DFT results

Bi_4 cluster on Si(111):H with each top-layer Si atom bonded to one H (lowest form found, unreacted with the surface) was studied in r2SCAN+rVV10 (remark: this method missed its lab check; rests on an intact structure that is metastable against reacting with the surface), where its island binding energy per atom with respect to well-separated adatoms (> 0 if bound) equals 1.89 eV and its detachment energy of one atom to an isolated adatom equals 3.27 eV. Within r2SCAN+rVV10, a 3-atom Cu cluster on α-cristobalite SiO2(101) with 4.9 Cl per nm² (lowest form found, unreacted with the surface) (remark: this method missed its lab check) is found to have an island binding energy per atom with respect to well-separated adatoms (> 0 if bound) of 1.46 eV, a detachment energy of one atom to an isolated adatom of 1.62 eV, a formation energy per atom with respect to bulk metal of 2.38 eV and an energy released per atom on forming the adsorbed cluster from free gas-phase atoms (positive if exothermic) of 1.75 eV.